When TiNiSi-type SnPdLa is calculated with DFT-PBEsol, the average DOS within approximately ±0.4 eV of the Fermi level is 0.704 states/eV per atom.

We ran DFT-PBEsol on Ti substituting for Nb in NbV2 (Fd-3m) (1 in 8) and found that its average DOS within approximately ±0.4 eV of the Fermi level is 1.329 states/eV per atom.